r2SCAN run on MgNi₂Zn₃ [P6/mmm] finished: nearest neighbours (Ni–Zn) = 2.39 Å, nearest neighbours (Mg–Ni) = 2.70 Å